Computed values

At the r²SCAN level, Zn segregating to the (21-31) twin boundary of hexagonal close-packed Ru (solute coverage of one atom per 0.93 nm²) (remark: not checked against measurements; the host has moments that may be an artifact) shows a solute segregation energy at the fracture surface, lowest-energy site of both surfaces, relative to a substitutional site in bulk Ru (negative means attraction to the surface) of -1.89 eV.
At the r²SCAN level, chlorine at the (0001)/(0001) ruthenium–titanium coincidence interface (A = 1.01 nm² per solute, coincidence lattice of 16:13 surface meshes, azimuthal rotation 13.9°, Ti strained by 2.2% and 2.2%) (remark: not checked against measurements; an idealized interface, with no sites tried inside the Ti; a lower structure may exist; a lower, rearranged form isn't counted; the conductor would break within itself first) shows an E(solute on Ti fracture surface) − E(substitutional solute in bulk Ru) of -7.63 eV.